Q: What does r²SCAN give for IrZnBi (space group I4/mmm)?
A: The theoretical band gap with spin-orbit coupling is 0.00 eV.

Q: What does r²SCAN give for orthorhombic MoPd5Pt2 (space group #55)?
A: The theoretical band gap with spin-orbit coupling is 0.00 eV.

Task: estimate the r²SCAN result for triclinic W3TeO12 (space group #1).
Answer: theoretical band gap with spin-orbit coupling 2.33 eV

Q: What does r²SCAN give for monoclinic Y3NpPu2N6 (space group #12)?
A: The theoretical band gap with spin-orbit coupling is 0.00 eV.

Task: estimate the r²SCAN result for cubic YPd4Sn12 (space group #204).
Answer: theoretical band gap with spin-orbit coupling 0.00 eV

Task: estimate the r²SCAN result for LaIr6Ge3Si (space group P-6m2).
Answer: theoretical band gap with spin-orbit coupling 0.00 eV

Task: estimate the r²SCAN result for tetragonal Ta2NbAu (space group #123).
Answer: theoretical band gap with spin-orbit coupling 0.00 eV

Task: estimate the r²SCAN result for monoclinic Ba8In2Bi (space group #12).
Answer: theoretical band gap with spin-orbit coupling 0.00 eV

Task: estimate the r²SCAN result for cubic Sr2YPtO6 (space group #225).
Answer: theoretical band gap with spin-orbit coupling 0.00 eV

Task: estimate the r2SCAN+U result for trigonal NiPtGeO6 (space group #163).
Answer: theoretical band gap with spin-orbit coupling 0.00 eV

Task: estimate the r²SCAN result for tetragonal ZrAuGe2 (space group #129).
Answer: theoretical band gap with spin-orbit coupling 0.00 eV

Q: What does r2SCAN+rVV10 give for monoclinic NbWSeS3 (space group #6)?
A: The theoretical band gap with spin-orbit coupling is 0.00 eV.